Computed values

Crystal & Space group & System & Functional & Remark & Result \\
\hline
monoclinic Ga$_2$O$_3$ & - & V$_\text{O}$-S$_\text{O}$ complex, O sites: CN = 3 to Ga, d$_{avg}$ = 1.91 Å, and CN = 3 to Ga, d$_{avg}$ = 1.91 Å, M = 0 μB (q = +2), 1 μB (q = +1), metastable at q = +2 & DD-r2SCAN & one charge is never the lowest (negative U); one vibration describes it poorly; the host also self-traps holes; such barriers missed their lab check, and real ones can be far lower & classical activation energy for hole capture at charge +1, from the CC diagram 1.67 eV \\
c-Si & - & Cr$_\text{i}$-Ga$_\text{Si}$ complex, M$_{tot}$ = 4 μ_B at q = +1, M$_{tot}$ = 5 μ_B at q = 0 & DD-r2SCAN & the carrier changes its orbital on the way; from an extrapolated curve; such barriers missed their lab check, and real ones can be far lower & classical activation energy for hole capture at charge 0, from the CC diagram 0.14 eV \\
SiH$_2$Cl$_2$(ads) → SiH$_2$Cl(ads) + Cl(ads) on Si-terminated NiSi$_2$(111) at an Cl precoverage of 8.7 nm⁻² & - & lateral cell area: 1.15 nm² & rev-vdW-DF2 & this method missed its lab check on clean surfaces' barriers; the barrier may be too high, as the path starts above the reactants' lowest state; the surface itself rearranges; the layer rearranges into a higher form than its reference, and a lower one may exist & apparent activation energy relative to the gas-phase reactant 2.81 eV \\
O_i close to the Si(110)–SiO$_2$ boundary & - & 1.2 Å into Si from interface 2, 2 Si bonds at q = 0, 2 Si bonds at q = -2 & HSE06 & one site in one model; a metastable level; its rebonding leaves an atom further out short of a bond; a charge may be bound only by the small cell; this method missed its lab check & vertical (Franck–Condon) transition level from charge state -1 to -2, above E$_V$ of Si 1.30 eV; relaxation energy after the vertical transition from charge -1 to -2 0.27 eV; vertical (Franck–Condon) transition level from charge state -2 to -1, above E$_V$ of Si 0.78 eV; relaxation energy after the vertical transition from charge -2 to -1 0.26 eV; ΔQ (-1/-2) 1.8 amu^½ Å \\
perovskite BaTiO3 with 1 La for Ba and 1 Al for Ti in 8 formula units & - & one quasi-random cell, stress-free, space group R3m, pseudocubic axes a ≤ b ≤ c, single domain at 0 K and fixed strain & PBEsol & the same calculation in r2SCAN+rVV10 missed its lab check; seems to include a switch that may be irreversible; the cell is polar, so this may be a frozen ferroelectric's response & c-axis relative permittivity between −1 and +1 MV/cm 219; field-induced polarization at 1 MV/cm along c (stiffer field polarity) 6.56 μC/cm2; dielectric energy density at 1 MV/cm along the stiffer of the ±c directions 2.99 J/cm³; induced dipole moment per unit volume at 1 MV/cm along +c or −c, whichever is dielectrically softer 32.08 μC/cm2; stored energy density W at E = 1 MV/cm (E ∥ c, softer sense) 6.14 J/cm³ \\
H at an interstitial site near the interface between the MoS$_2$ monolayer and its amorphous Al$_2$O$_3$ overlayer & - & 0.4 Å deep on the ML MoS$_2$ side of interface 2, +1 charge state bonded to 1 O, -1 charge state bonded to 1 Al & HSE06+D3(BJ) & one site in one model; its depth differs with its charge & total spin magnetization in charge state +1 0.00 μB; shortest bond length of the H atom, to O, charge state +1 0.966 angstrom; IAO charge of the H atom, charge state +1 0.43 e \\
C & Fd-3m & Al on C's site next to a vacancy of C, net spin 1 μB at charge 0 and 2 μB at charge -1 & r2SCAN & such values missed their lab check & 1D effective phonon energy ħΩ, charge 0, 0/-1 CCD 111 meV; Franck–Condon relaxation energy in charge state -1 after a vertical transition from charge state 0 0.04 eV; HR factor, q = -1, starting at the q = 0 geometry 0.33; 1D effective phonon energy ħΩ, charge -1, 0/-1 CCD 114 meV; spectral width of the emission at T = 0 K (e⁻ capture, initial q = 0) 0.15 eV \\
GaN(0001) with an Cl to top-Ga ratio of 3:4 & - & one impact of a neutral 15 eV Ar atom, impinging along the normal, 0.1 Å off the middle of the widest gap between top atoms, lateral distances 0.89 Å to Ga sitting 0.1 Å below the top and 0.96 Å to N sitting 0.7 Å below the top, 0 K slab, depths referenced to the host's top atom (positive below, negative above) & r2SCAN molecular dynamics & one trajectory, not a mean & nearest-neighbor distance of the projectile at t = 53.5 fs 1.81 angstrom; nearest-neighbor distance of the projectile at t = 59.1 fs 1.93 angstrom; nearest-neighbor distance of the projectile at t = 101.2 fs 2.54 angstrom; nearest-neighbor distance of the projectile at t = 143.3 fs 3.17 angstrom; nearest-neighbor distance of the projectile at t = 162.9 fs 3.25 angstrom; nearest-neighbor distance of the projectile at t = 202.2 fs 3.94 angstrom \\
SiO2 on GaN(1-100) & - & Ga atom (bonded to 1 O at 1.87 Å and 3 N at 1.92 to 2.07 Å; 2.8 Å from the defect's centre; 1.6 Å into the GaN from the interface) at an N vacancy with added 2 H (charge 0; spin moment 1 μB; 0.3 Å into the amorphous SiO2 from the interface) in a stack & r2SCAN ΔSCF on HSE06 geometries & atoms' shifts narrowly missed their lab check; one small model of the interface; the mean of any spin-split line; atoms move off their sites; a lower structure may be missing & XPS binding-energy shift of Ga 2p from the same atom's defect-free value -0.18 eV \\
step with initial state cyclo[CCCHCHCH]* and final state CCHCHCHC* on Rh (100) & - & - & optB88-vdW//rev-vdW-DF2 & the same calculation in rev-vdW-DF2 missed its lab check & E$_a$ from the adsorbed reactant 0.83 eV \\
gaseous GeH(vinyl) & - & name: hydrido(vinyl)germanium & G0W0@ωB97X-D3(BJ)//ωB97X-D3(BJ) & - & binding energy of occupied level 7 counted down from the HOMO, degenerate levels counted once 19.3 eV \\
Si(CH$_3$)$_2$(OH)–OSi(OH)$_3$ + F⁻(aq) (Si–O cleavage, low-k OSG cluster model) & - & with 3 extra explicit water molecules and 1 M etchant, via an associative route & ωB97M-V/C-PCM//B3LYP-D4 & this method missed its lab check & ΔG(separated reactants → reactant complex) at 25 °C -4.3 kJ mol⁻¹; ΔG$_{IM}$ relative to the sum of the isolated reactants (adduct intermediate, T = 25 °C) 42.7 kJ mol⁻¹; Gibbs free energy change ΔG on going from the separated reactants to the second TS (Si–O scission) at 25 °C 67.3 kJ mol⁻¹; Gibbs free energy change from the separated reactants to the product complex at 25 °C 23.4 kJ mol⁻¹ \\
bare Ru(0001) & - & band of the antisymmetric deformation of CH3 bonded to C (8 modes per cell) at the reacting site after the step SiH3(NiPr2) → SiH3* + NiPr2*, 1.0 nm² cell & PBEsol & such values missed their lab check in r2SCAN+rVV10; the product may have lower forms & harmonic vibrational frequency (intensity-weighted average) 1390 1/cm \\
Mo(110)/wz-Al$_{0.67}$Sc$_{0.33}$N(0001)/Mo(110) heterostructure under short-circuit conditions & - & 8 cation planes thick, ordered alloy with zigzag chains of the rarer cation, bcc Mo strained to fit the film, abrupt single-domain model, with 1/3 N added for each outermost cation at its top interface, polarized away from the top interface & PBEsol on r2SCAN+rVV10 geometries & not checked against measurements; an electrode reconstructed & E$_z$ in the film (+z along the out-of-plane polarization) 1.3 MV/cm \\
ZB GaAs & - & V$_\text{As}$-Mg$_\text{Ga}$ complex, charge +1, spin 1/2, about C3v symmetry, nucleus: As with 4 Ga at 2.44 to 2.47 Å, 6.01 Å from the atom with the most spin, mean of 3 alike & PBEsol on HSE06 geometries & this charge is never the stable one; not fully relaxed; the isotropic part lacks core polarization; in a test radical the isotropic part was over 25% off the all-electron value & A$_{iso}$(⁷⁵As) 8.18 MHz; b(⁷⁵As) (anisotropic hf term, A∥ = a + 2b) 3.40 MHz \\
cleavage of the Ge–O bond of GeH$_3$-OH by F⁻ in water & - & with 3 extra explicit water molecules and 1 M etchant, via an associative route & LC-ωPBE-D3(BJ)/SMD//B3LYP-D4 & this method missed its lab check; rough, as its top isn't a saddle & log10 k (Eyring, per bond, k in s⁻¹, 25 °C, 1 M etchant) -3.3 \\